Computed values

tetragonal uranium oxytelluride (space group P4/nmm, No. 129)
functional: r2SCAN
formation energy per atom: -2.41 eV/atom